Pb₂GeSiO₈ (#35) | DFT-r2SCAN | Θ_D (elastic): 490.3 K
ZrSe₂ (#14) | DFT-PBEsol | Θ_D (elastic): 251.4 K
Mg₃CdZn₂Se₆ (#156) | DFT-PBEsol | Θ_D (elastic): 229.2 K
In₂GaSb₃ (#8) | MACE-MPA-0 (machine-learned potential) | Θ_D (elastic): 200.7 K
Mg3ZnO4 (P4/mmm) | MACE-MPA-0 (machine-learned potential) | Θ_D (elastic): 736.0 K
ScNi₃ (#221) | DFT-PBEsol | Θ_D (elastic): 468.0 K
bcc Fe | DFT-PBEsol | Θ_D (elastic): 526.5 K [expt.: Debye temperature = 467 K (α, bcc)]
MgCdZn4O6 (P2/m) | DFT-PBEsol | Θ_D (elastic): 474.4 K
Zr₃GeO₈ (#65) | DFT-r2SCAN | Θ_D (elastic): 643.1 K
HfTiN₂ (#123) | rev-vdW-DF2 | Θ_D (elastic): 632.9 K
YCu₂Er (#225) | DFT-PBEsol | Θ_D (elastic): 263.6 K
Sn3Si3N8 (C2) | SevenNet-0 (machine-learned potential) | Θ_D (elastic): 504.8 K
SnSrHf₂O₆ (#25) | DFT-PBE | Θ_D (elastic): 376.0 K
GaAlP₂ (#160) | DFT-PBE | Θ_D (elastic): 472.5 K
GeSn₂N₄ (#160) | DFT-PBEsol | Θ_D (elastic): 563.0 K
TlFeO₃ (#167) | PET-OMat-S (machine-learned potential) | Θ_D (elastic): 368.0 K
4H-Si | DFT (LDA) | Θ_D (elastic): 639.2 K [expt.: Si (phase not stated): Debye temperature = 658 K (1 to 100 K, calorimetric)]
Si₃Sn (#115) | DFT-r2SCAN | Θ_D (elastic): 437.8 K
cubic CsMnF3 (Pm-3m) | DFT-PBEsol | Θ_D (elastic): 325.6 K
SiGe (#44) | GFN1-xTB (tight binding) | Θ_D (elastic): 381.6 K
BaPbSn₂O₆ (#25) | DFT-PBEsol | Θ_D (elastic): 439.4 K
NaSb (#14) | DFT-PBEsol | Θ_D (elastic): 154.4 K
Pd₃Fe (#221), at the lattice parameters of Co₃Fe | DFT-PBEsol | Θ_D (elastic): 556.2 K
Pb₂ZrHfO₆ (#160) | SevenNet-l3i5 (machine-learned potential) | Θ_D (elastic): 332.8 K